DFT results

| compound | space group | method | remark | result |
|---|---|---|---|---|
| Zn6TiO8 | Fm-3m | PBEsol+U | - | hole eff. mass (directional harmonic avg.) 0.872 m0; VRH shear modulus G 63.18 GPa; Young's modulus (Voigt–Reuss–Hill average) 167.4 GPa; stiffness matrix element C11 224.0 GPa; stiffness matrix element C12 126.8 GPa |
| monoclinic KNaAl2Po3Te | C2, No. 5 | r2SCAN+SOC | - | hole eff. mass (directional harmonic avg.) 0.476 m0; mixing energy relative to Na2Al2Po3Te and K2Al2Po3Te in the Fmm2 structure 5.858 meV/atom |
| trigonal RaPbSO6 | P312, No. 149 | mTASK | doubtful | hole eff. mass (directional harmonic avg.) 4.621 m0 |
| HgBeZn2S4 | R3m | r²SCAN | - | hole eff. mass (directional harmonic avg.) 0.538 m0 |
| MgCdHg2Te4 | Cm | r²SCAN | - | hole eff. mass (directional harmonic avg.) 0.121 m0 |
| tetragonal LiRuBr4 | I-4, No. 82 | PBEsol | doubtful | hole eff. mass (directional harmonic avg.) 1.973 m0 |
| monoclinic Rb6Cl2IBr3 | C2, No. 5 | PBEsol | - | hole eff. mass (directional harmonic avg.) 1.891 m0; VRH shear modulus G 6.96 GPa; Young's modulus (Voigt–Reuss–Hill average) 17.89 GPa; maximum zone-centre vibrational frequency of the computational cell 120.5 cm^-1; mixing energy relative to Rb3ClBr2 and Rb3ClI2 in the Immm structure 3.287 meV/atom; Poisson's ratio from the Hill-averaged bulk and shear moduli 0.284 |
| cubic NbCoPb | F-43m, No. 216 | PBEsol | doubtful | hole eff. mass (directional harmonic avg.) 1.273 m0 |
| monoclinic In2AlGaTe3Se | Cm, No. 8 | r²SCAN | doubtful | hole eff. mass (directional harmonic avg.) 0.432 m0 |
| rhombohedral Mg4HgS2Se3 | R3m, No. 160 | r2SCAN+rVV10 | - | hole eff. mass (directional harmonic avg.) 0.379 m0 |
| rhombohedral Cs4ZnAs2 | R-3m, No. 166 | mBJ | - | hole eff. mass (directional harmonic avg.) 1.614 m0 |
| monoclinic Zn6Te5Se | Cm, No. 8 | PBEsol | - | hole eff. mass (directional harmonic avg.) 0.207 m0; VRH shear modulus G 24.37 GPa; Young's modulus (Voigt–Reuss–Hill average) 63.20 GPa; maximum zone-centre vibrational frequency of the computational cell 208.7 cm^-1; Poisson's ratio from the Hill-averaged bulk and shear moduli 0.297; speed of sound (longitudinal, polycrystalline) 3.848 km s⁻¹ |
| rhombohedral Pb4Cd2SnTe7 | R3m, No. 160 | r²SCAN | doubtful: the gap is so narrow that the bands may be inverted | hole eff. mass (directional harmonic avg.) 0.234 m0 |
| tetragonal Mg2SnGeP4 | I-4, No. 82 | PBEsol | - | hole eff. mass (directional harmonic avg.) 0.291 m0; VRH shear modulus G 27.98 GPa; Young's modulus (Voigt–Reuss–Hill average) 73.32 GPa; stiffness matrix element C11 92.83 GPa; stiffness matrix element C12 49.60 GPa |
| triclinic MgZnSn2P3Sb | P1, No. 1 | PBEsol+D3(BJ) | - | hole eff. mass (directional harmonic avg.) 0.152 m0 |
| Ga2AlP2As | P3m1 | r²SCAN | - | hole eff. mass (directional harmonic avg.) 0.247 m0 |
| orthorhombic BaSr2S3 | Immm, No. 71 | r²SCAN | - | hole eff. mass (directional harmonic avg.) 0.811 m0 |
| KRbNa2Cd2Te4 | C222 | TASK | - | hole eff. mass (directional harmonic avg.) 0.636 m0 |
| rhombohedral TiSiC2 | R3m, No. 160 | WC | - | hole eff. mass (directional harmonic avg.) 1.380 m0 |
| tetragonal LiAsN2 | I-42d, No. 122 | SOGGA11 | - | hole eff. mass (directional harmonic avg.) 1.545 m0 |
| rhombohedral strontium nitride fluoride (Sr2NF) | R-3m, No. 166 | mTASK | doubtful | hole eff. mass (directional harmonic avg.) 3.611 m0 |
| monoclinic Cs2KCo3Se6 | C2/m, No. 12 | PBEsol+U | - | hole eff. mass (directional harmonic avg.) 0.436 m0; mixing energy relative to KCoSe2 and CsCoSe2 in the R-3m structure 7.825 meV/atom |
| AgBC4P4 | P-43m | AM05 | doubtful | hole eff. mass (directional harmonic avg.) 1.415 m0 |
| B8As7P | P3m1 | r²SCAN | - | hole eff. mass (directional harmonic avg.) 0.288 m0; maximum zone-centre vibrational frequency of the computational cell 748.7 cm^-1; mixing energy relative to BP and BAs in the P63mc structure 5.442 meV/atom |
| CaCu2Se2 | P-3m1 | vdW-DF-C09 | - | hole eff. mass (directional harmonic avg.) 0.290 m0 |
| tetragonal Li2MgZnSb2 | P-4m2, No. 115 | BLYP | - | hole eff. mass (directional harmonic avg.) 0.144 m0; VRH shear modulus G 25.21 GPa; Young's modulus (Voigt–Reuss–Hill average) 61.37 GPa; stiffness matrix element C11 71.90 GPa; stiffness matrix element C12 14.37 GPa |
| trigonal RbCdInBr6 | P312, No. 149 | r2SCAN+D3(BJ)-ATM | doubtful | hole eff. mass (directional harmonic avg.) 2.389 m0 |
| orthorhombic ScSbO4 | Cmmm, No. 65 | r²SCAN | - | hole eff. mass (directional harmonic avg.) 1.688 m0; VRH shear modulus G 100.3 GPa; Young's modulus (Voigt–Reuss–Hill average) 256.7 GPa; Poisson's ratio from the Hill-averaged bulk and shear moduli 0.280; speed of sound (longitudinal, polycrystalline) 7.825 km s⁻¹ |
| tetragonal FrLiHgS2 | I-4m2, No. 119 | PBEsol | - | hole eff. mass (directional harmonic avg.) 0.451 m0; VRH shear modulus G 16.89 GPa; Young's modulus (Voigt–Reuss–Hill average) 42.32 GPa; stiffness matrix element C11 62.70 GPa; stiffness matrix element C12 11.46 GPa |
| tetragonal Mg2CdZnSe4 | P-42m, No. 111 | PBEsol | - | hole eff. mass (directional harmonic avg.) 0.429 m0; VRH shear modulus G 17.40 GPa; Young's modulus (Voigt–Reuss–Hill average) 47.00 GPa; stiffness matrix element C11 66.64 GPa; stiffness matrix element C12 46.32 GPa |
| monoclinic YAgSn2S4 | P2/m, No. 10 | PBEsol | doubtful | hole eff. mass (directional harmonic avg.) 0.253 m0 |
| trigonal KMgBiBr6 | P312, No. 149 | HLE17 | doubtful | hole eff. mass (directional harmonic avg.) 8.230 m0 |